First-principles data

compound	space group	theory	remark	average electron effective mass [m_0]
BeCd2ZnS4	R3m	optB86b-vdW	-	0.18
ordered Sc0.5Al0.25Ga0.25N	C2/m	DFT-r2SCAN	doubtful	0.46
Rb2AuCl	R-3m	DFT (LDA)	-	0.39
YSbO4	Cmmm	LMBJ	-	0.43
Ba4SrAu2O8	I4/mmm	DFT-r2SCAN	-	0.63
YInS2	R3m	DFT-r2SCAN	-	0.58
BaSrCdTeO6	Cm	DFT-HSE06	-	0.33
HfSnS4	I-4	TASK	-	0.64